According to RPBE//r²SCAN+rVV10, the reaction Mg(NH3)2* + 2 F* → Mg vacancy + MgF2(NH3)2(g) at a top Mg atom (originally bonded to 5 F) on MgF$_2$ surface with (110) orientation (1.58 nm² surface cell) (remark: not checked against measurements; a state may be metastable) has a desorption energy of the etch product of 3.26 eV. At the harmonic transition-state theory on optB88-vdW//rev-vdW-DF2 level, the dissociation step *CHNH$_2$ → *NH$_2$ + *CH on the (111) facet of Ni (remark: the same calculation in rev-vdW-DF2 missed its lab check on barriers) shows a log10 of the forward rate constant in s⁻¹ (200 °C) of 5.6, a log10 of the forward rate constant in s⁻¹ (300 °C) of 7.0, a log10 of the forward rate constant in s⁻¹ (400 °C) of 8.0 and a log10 of the backward rate constant in s⁻¹ (300 °C, per site at unit coverages) of 2.3. According to r²SCAN on HSE06 geometries, substitutional C on the O site (CO) in wurtzite zinc oxide in P6$_3$mc (charge -1, spin 1/2, about C1 symmetry, nucleus: Zn with 1 C at 1.95 Å and 3 O at 1.98 to 2.04 Å, 1.95 Å from the atom with the most spin) (remark: rough, as it's sensitive to the k-mesh; the isotropic part lacks core polarization) has an isotropic ⁶⁷Zn hyperfine coupling a of 18.3 MHz and an axial ⁶⁷Zn hyperfine coupling b (A∥ = a + 2b) of 5.41 MHz. At the PBE0-D3(BJ) level, the gas-phase reaction ZnCl(O2CH) → ZnHCl + CO2 (remark: not checked against measurements) shows an activation enthalpy at 298 K (one step) of 138.5 kJ/mol and an activation entropy at 298 K and 1 bar (one step) of 4 J/(mol K). At the PBE0-D3(BJ) level, gaseous SiMe3(SiH3) shows a Si-C distance (centre to ligand) of 1.878 Å, a Si-Si distance (centre to ligand) of 2.347 Å and an intrinsic atomic orbital charge on the central Si of 0.90 e. According to PBE0-D3(BJ)//ωB97X-D3(BJ), the gas-phase dissociation GeMeI → GeMe + I (remark: not checked against measurements) has a bond dissociation energy at 0 K of 2.95 eV. According to rev-vdW-DF2, SiH$_3$SiH$_2$SiH$_2$ on the Ni/Si-terminated NiSi(010) surface (b < a < c setting) has a net Bader charge on the adsorbate of -0.08 e, a work function change on adsorption (one adsorbate per 1.16 nm²) of -0.26 eV and a highest harmonic wavenumber of the adsorbate of 2129 cm-1. According to HSE06 hybrid DFT, interstitial tungsten within the layer of free-standing single-layer 2H-WSe$_2$ (remark: the same atoms are lower as another defect; such values missed their lab check) has a transition level above valence band (+1/0) of 0.53 eV, a transition level below conduction band (+1/0) of 1.55 eV, a transition level relative to the vacuum level (+1/0) of -4.95 eV, a transition level above valence band (0/-1) of 1.86 eV, a transition level below conduction band (0/-1) of 0.21 eV and a transition level relative to the vacuum level (0/-1) of -3.61 eV. According to r²SCAN on r²SCAN+rVV10 geometries, the bare Ti(0001) surface has a work function of 4.6 eV. According to DFT (PBEsol), polar orthorhombic (Pca21) ZrO$_2$ (coherent with the (111) plane of the polar phase at -3% biaxial strain, in its own most stable orientation) (remark: not checked against measurements) has an energy relative to the polar Pca21 film of -0.7 meV per formula unit. According to r²SCAN with a full core hole, an O atom (neighbours Zn at 2.02 Å (which has 4 O), In at 2.13 Å (5 O), In at 2.14 Å (6 O), In at 2.27 Å (6 O)) in glassy InGaZnO$_4$ (pristine structure from quench run 2, 1 eV line broadening, absolute energy scale set by the measured peak of ZnO) (remark: such values missed their lab check; a learned potential made the glass) has an onset of the O K-edge absorption (where the cross-section reaches 0.25 Mb) of 531.85 eV, a centroid of the O K-edge absorption (over 528 to 548 eV) of 538.28 eV, a peak energy of the O K-edge absorption (1st of 5 peaks) of 533.2 eV, a peak energy of the O K-edge absorption (2nd of 5 peaks) of 535.5 eV, a peak energy of the O K-edge absorption (3rd of 5 peaks) of 537.2 eV and a peak energy of the O K-edge absorption (4th of 5 peaks) of 542.5 eV. According to harmonic transition-state theory on rev-vdW-DF2, *CCHCHCHCCH$_2$CH$_2$CHO → *CCHCHCHCCH$_2$CH$_2$CO + *H over Rh(111) (remark: this method missed its lab check on barriers) has a log10 of the forward rate constant in s⁻¹ (200 °C) of 13.0, a log10 of the forward rate constant in s⁻¹ (300 °C) of 13.1, a log10 of the forward rate constant in s⁻¹ (400 °C) of 13.1 and a log10 of the backward rate constant in s⁻¹ (300 °C, per site at unit coverages) of 6.0.